Simulation summary

We ran r²SCAN on IrYRa2O6 (space group Fm-3m, cubic) and found that its interband ε2 at 0.5 eV is 3.0, its interband ε2 at 0.75 eV is 0.41, its interband ε2 at 1 eV is 0.06, its interband ε2 at 1.25 eV is 0.00, its interband ε2 at 1.5 eV is 0.00 and its interband ε2 at 2 eV is 1.1. When ScZr2Cu4Si4 (space group Immm) is calculated with r²SCAN, the 450 nm reflectance is 51 %, the 550 nm reflectance is 50 %, the 633 nm reflectance is 51 % and the 650 nm reflectance is 51 %.